First-principles data

1. monoclinic ordered Mg0.6Zn0.4O (space group C2/m, monoclinic): r2SCAN meta-GGA bulk modulus 176 GPa
2. orthorhombic TaMoBC (space group Cmcm, orthorhombic): r2SCAN meta-GGA bulk modulus 331 GPa
3. InS (space group P63/mmc): r2SCAN+rVV10 bulk modulus 32 GPa
4. trigonal NaLa2Th2Pa (space group P-3m1, trigonal): r2SCAN meta-GGA bulk modulus 33 GPa
5. CaMn3GaAl7Te16 (space group P1): r2SCAN meta-GGA bulk modulus 30 GPa
6. orthorhombic (HCl)(PF5)7 (space group Amm2, orthorhombic): r2SCAN+rVV10 bulk modulus 12 GPa
7. tetragonal Nd3PmPa4O16 (space group P-4m2, tetragonal): r2SCAN meta-GGA bulk modulus 204 GPa
8. In2Al4O9 (space group P-3c1): r2SCAN meta-GGA bulk modulus 224 GPa
9. tetragonal YNiSi (space group I41md, tetragonal): DFT (PBEsol) bulk modulus 119 GPa
10. orthorhombic SrSi6N8 (space group Pmn21, orthorhombic): r2SCAN meta-GGA bulk modulus 172 GPa
11. orthorhombic CsMoTcO7 (space group Pmn21, orthorhombic): r2SCAN+U+rVV10 bulk modulus 37 GPa
12. eta-carbide-type Ti3Cr3O: r2SCAN meta-GGA bulk modulus 212 GPa